DFT results

| formula | case | theory | remark | result |
|---|---|---|---|---|
| dissociation step *CoH(PF₃)₄ → *CoH(PF₃)₃ + *PF₃ on the (0001) facet of Co | - | rev-vdW-DF2 | this method missed its lab check; it probably has a faster way to split; the saddle is mainly another motion than the bond's breaking | forward activation barrier from the adsorbed reactant 0.56 eV; apparent activation energy relative to the gas-phase reactant 0.00 eV |
| reaction SiH₂I₂* → SiHI₂* + H* on Ru/Si-terminated CsCl-type RuSi(110) precovered with 12.3 O per nm² | surface cell area 0.97 nm² | RPBE//rev-vdW-DF2 | the surface itself rearranges; the layer rearranges into a lower form than its reference; it may split as it lands; the layer has a lower arrangement that the search missed; counts from the reactant's rearranged layer; the search may have missed a lower arrangement of the layer; may include a further rebuilding of the surface; the reactant is unbound in this method, so this means little | forward activation barrier from the adsorbed reactant 1.30 eV |